Crystal, Space group, System, observed, Theory, Remark, Result
(010)-oriented ordered Ga0.25Al0.75P0.25As0.75 surface, Cm, 4.0 Å thick, -, HSE06@PBE, -, electron affinity (EA) 3.4 eV
ordered Ge0.5Si0.5C, P3m1, "neutral Si-on-Ge antisite (Si_Ge) (site 1 of 2), biaxially strained by -1% in the (0001) plane, cell of 32 atoms", -, DFT-PBEsol, -, mean outward NN displacement Δr around the defect -0.059 Å; displacement d_max of the most displaced host atom 0.068 Å
cubic InN, -, -, "band gap = 0.61 eV (zincblende, direct)", hybrid DFT (HSE06), -, theoretical bandgap energy 0.4 eV
ordered Cd0.5Zn0.5S, P3m1, -, -, DFT-PBEsol, -, V/N 22 A^3/atom
MoSeTe, R3m, "two-dimensional structure, 3-layer stack", -, DFT (LDA), doubtful, electron affinity (EA) 5.4 eV
CSi2, P3m1, "neutral C vacancy (site 1 of 2), 24-atom cell", -, DFT-PBE, "doubtful: the cells may differ in a second way, such as a distortion that only some of them made, so their differences needn't come from the stated change", density of states N(E) averaged over approximately E_F ± 0.4 eV 0.125 states/eV per atom
ScSbSe2Te, R3m, -, -, DFT (LDA), -, formation energy -0.9 eV/atom
MgZnW2O8, P2, "V substituting for W (site 1 of 2), 1 in 8", -, DFT-PBE, doubtful, energy of substitution 2.0 eV
ZnIn2Te4, I-4, "neutral In vacancy (site 2 of 2), 35-atom cell", -, DFT (r2SCAN), -, cell spin magnetic moment 1 μ_B; largest local magnetic moment (spin contribution) 0.204 μ_B
VPtNi, Imm2, "(010) surface, 7.3 Å film", -, RPBE, -, density of states N(E) averaged over approximately E_F ± 0.2 eV 1.296 states/eV per atom
(111)-oriented face-centered cubic Zr surface, -, 7.7 Å thick, "Zr (α (hcp), P63/mmc): mean surface energy = 1.9 J/m²", DFT (r2SCAN), -, surface formation energy 1.7 J/m^2
(110)-oriented TiTaO4 surface, I41md, 7.1 Å thick, -, DFT (r2SCAN), -, work function 4.5 eV
HfWO5, Pmc21, "P on the O site (P_O) (site 1 of 5), with 5% phosphorus", -, DFT-PBEsol, -, cell spin magnetic moment 1.004 μ_B; largest local magnetic moment (spin contribution) 0.382 μ_B
(110)-oriented ordered Hf0.25Ti0.75 surface, Pmmm, 4.9 Å thick, -, DFT-PBE, -, surface formation energy 1.6 J/m^2
(10-10)-oriented SiAl2 surface, P-3m1, 22.2 Å thick, -, PW91, -, work function 4.2 eV
wurtzite BeO, P63mc, "(11-20) surface, 13.5 Å film", BeO (P63mc): electron affinity = 1.5 eV, DFT-PBEsol, -, electron affinity (EA) 1.2 eV
CdO, F-43m, "(110) surface, 10.8 Å film", "CdO (Fm-3m): mean surface energy = 0.5 J/m² (rough surface enthalpy from heat of dissolution of powder, heat of solution calorimetry)", DFT (r2SCAN), doubtful: it includes the strain energy of another functional's geometry, surface formation energy 0.9 J/m^2
(110)-oriented CdTe surface, -, 4.7 Å thick, "CdTe (cubic, F-43m): electron affinity = 4.28 eV", hybrid DFT (HSE06), -, electron affinity (EA) 3.2 eV
Ti2CN, R-3m, "neutral Ti vacancy, 28-atom cell, from the pure elements", -, MACE-MPA-0 (machine-learned potential), -, E_f 5.8 eV
(100)-oriented Ag3Cl2Br surface, Immm, 8.0 Å thick, -, DFT-PBE, -, nearest-neighbor distance averaged over all atoms 2.664 Å; distance between the top and bottom atomic planes of the slab 6.329 Å; minimum atomic pair distance r_min 2.627 Å
(11-20)-oriented TiSiC2 surface, P63mc, 8.1 Å thick, -, DFT-PBE, -, ionization potential 4.2 eV
Ni3Al4, C2/m, "(001) surface, 6.2 Å film", -, RPBE, -, density of states N(E) averaged over approximately E_F ± 0.2 eV 0.642 states/eV per atom
TiAl3O6, R3, -, -, DFT (r2SCAN), -, density of states N(E) averaged over approximately E_F ± 0.4 eV 0.269 states/eV per atom; spin polarisation near the Fermi level 99.98 %; largest local magnetic moment (spin contribution) 0.908 μ_B
In3AlGa2Zn3O12, Cm, -, -, DFT (r2SCAN), doubtful: it includes the strain energy of another functional's geometry, formation energy -2.0 eV/atom